Calculated properties

[PBEsol] Fe5Co6Al (Immm, no. 71): mean spin polarization of the phonon-limited electrical conductivity = 93 %, maximum spin polarization of the phonon-limited current over all directions = 95 %, magnitude of the average transport spin polarization (electron–phonon scattering only) = 93 %, phonon contribution to the resistivity at T = 300 K along the best-conducting axis = 3.27 micro-ohm cm
[PBEsol] Mn3CoB4 (Pm, no. 6): mean spin polarization of the phonon-limited electrical conductivity = -17 %, maximum spin polarization of the phonon-limited current over all directions = 44 %, magnitude of the average transport spin polarization (electron–phonon scattering only) = 17 %, phonon contribution to the resistivity at T = 300 K along the best-conducting axis = 52.75 micro-ohm cm
[PBEsol] Gd2Mn2Ni5Cu3 (R3m, no. 160): mean spin polarization of the phonon-limited electrical conductivity = -64 %, maximum spin polarization of the phonon-limited current over all directions = 73 %, magnitude of the average transport spin polarization (electron–phonon scattering only) = 64 %, phonon contribution to the resistivity at T = 300 K along the best-conducting axis = 32.51 micro-ohm cm
[PBEsol] Mn2Co4GeSi (Amm2, no. 38): mean spin polarization of the phonon-limited electrical conductivity = 100 %, maximum spin polarization of the phonon-limited current over all directions = 100 %, magnitude of the average transport spin polarization (electron–phonon scattering only) = 100 %, phonon contribution to the resistivity at T = 300 K along the best-conducting axis = 12.66 micro-ohm cm
[PBEsol] Mn6Co5Ge (Cmmm, no. 65): mean spin polarization of the phonon-limited electrical conductivity = 14 %, maximum spin polarization of the phonon-limited current over all directions = 18 %, magnitude of the average transport spin polarization (electron–phonon scattering only) = 14 %, phonon contribution to the resistivity at T = 300 K along the best-conducting axis = 19.02 micro-ohm cm
[PBEsol] FeNi8 (C2/m): mean spin polarization of the phonon-limited electrical conductivity = 90 %, maximum spin polarization of the phonon-limited current over all directions = 91 %, magnitude of the average transport spin polarization (electron–phonon scattering only) = 90 %, phonon contribution to the resistivity at T = 300 K along the best-conducting axis = 1.92 micro-ohm cm
[PBEsol] Fe3Co2 (R-3m, no. 166): mean spin polarization of the phonon-limited electrical conductivity = 86 %, maximum spin polarization of the phonon-limited current over all directions = 87 %, magnitude of the average transport spin polarization (electron–phonon scattering only) = 86 %, phonon contribution to the resistivity at T = 300 K along the best-conducting axis = 2.36 micro-ohm cm
[PBEsol] Fe4Ni3 (P-1, no. 2): mean spin polarization of the phonon-limited electrical conductivity = 91 %, maximum spin polarization of the phonon-limited current over all directions = 92 %, magnitude of the average transport spin polarization (electron–phonon scattering only) = 91 %, phonon contribution to the resistivity at T = 300 K along the best-conducting axis = 4.33 micro-ohm cm
[PBEsol] Mn6AlSi (P4/mmm, no. 123): mean spin polarization of the phonon-limited electrical conductivity = 39 %, maximum spin polarization of the phonon-limited current over all directions = 81 %, magnitude of the average transport spin polarization (electron–phonon scattering only) = 39 %, phonon contribution to the resistivity at T = 300 K along the best-conducting axis = 25.05 micro-ohm cm
[PBEsol] GdFeNi2 (P6_3/mmc, no. 194): mean spin polarization of the phonon-limited electrical conductivity = -83 %, maximum spin polarization of the phonon-limited current over all directions = 85 %, magnitude of the average transport spin polarization (electron–phonon scattering only) = 83 %, phonon contribution to the resistivity at T = 300 K along the best-conducting axis = 57.94 micro-ohm cm
[PBEsol] Fe5SiB2 (I4/mcm, no. 140): mean spin polarization of the phonon-limited electrical conductivity = 23 %, maximum spin polarization of the phonon-limited current over all directions = 24 %, magnitude of the average transport spin polarization (electron–phonon scattering only) = 23 %, phonon contribution to the resistivity at T = 300 K along the best-conducting axis = 61.74 micro-ohm cm
[PBEsol] MnFe6Co2 (C2/m, no. 12): mean spin polarization of the phonon-limited electrical conductivity = -2 %, maximum spin polarization of the phonon-limited current over all directions = 15 %, magnitude of the average transport spin polarization (electron–phonon scattering only) = 2 %, phonon contribution to the resistivity at T = 300 K along the best-conducting axis = 16.48 micro-ohm cm
[PBEsol] Li3Mn5Ni5Ge5 (I-4m2, no. 119): mean spin polarization of the phonon-limited electrical conductivity = 100 %, maximum spin polarization of the phonon-limited current over all directions = 100 %, magnitude of the average transport spin polarization (electron–phonon scattering only) = 100 %, phonon contribution to the resistivity at T = 300 K along the best-conducting axis = 12.41 micro-ohm cm